Simulation summary

trigonal copper aluminum gallium oxide (Cu2AlGaO4) in P-3m1, (11-20) facet, film 7.4 angstroms in thickness by DFT-PBE => electron affinity (EA) 3.9 eV
Bi4S3Se3 in Pm by r2SCAN+rVV10 (remark: doubtful: it includes the strain energy of another functional's geometry) => formation energy per atom -0.5 eV per atom
trigonal CdZnNF in P3m1, (11-20) facet, film 10.2 angstroms in thickness by DFT-PBE (remark: doubtful: it includes the strain energy of another functional's geometry) => surface energy 0.5 J m-2
monoclinic intermetallic Co3NiCu2 in C2/m, (100) facet, film 8.3 angstroms in thickness by DFT (LDA) => DOS within ~0.2 eV of E_F 1.280 states/eV per atom, spin polarisation of the electronic states near the Fermi level -74.88 %, largest local magnetic moment (spin contribution) 1.555 Bohr magnetons
InAlO3 in C2/m by DFT-PBE (remark: doubtful) => harmonic average of the effective mass of holes over crystal directions 0.894 mₑ
hexagonal tungsten nitride (WN2) in P-6m2, (11-20) facet, film 7.2 angstroms in thickness by HSEsol (remark: doubtful: the step to a band edge, which was taken from another method's bands, may not hold here) => calculated bandgap 0.0 eV
tetragonal YNi2B2C in I4/mmm, (100) facet, film 3.5 angstroms in thickness by PET-OMat-S (machine-learned potential) => surface energy 2.0 J m-2
monoclinic Pd3Pt5Ge4Si4 in Cm by PET-OMAD-S (machine-learned potential) => K_0 163 GPa
Ti4S2Se3Te3 in P3m1, Sb substituting for Ti (next to 3 S and 3 Se), 6.25% Sb by r2SCAN+rVV10 => cell parameter a 3.572 angstrom, lattice parameter c 26.00 angstrom, mean dopant-site bond length (CN = 6) 2.736 angstrom, change in cell volume per atom 1.346 %
trigonal tin oxide (SnO2) in P3_121, (0001) facet, film 12.8 angstroms in thickness by DFT-r2SCAN => electron affinity (EA) 5.5 eV; vs experiment: SnO2 (P42/mnm): electron affinity = 4.8 eV
tetragonal titanium vanadium silicide (TiV4Si3) in I4/mcm by PET-OMAD-S (machine-learned potential) => formation energy per atom -0.6 eV per atom
monoclinic HfTiSe2Te2 in Pm by rev-vdW-DF2 => cell volume per atom 26 Å³ per atom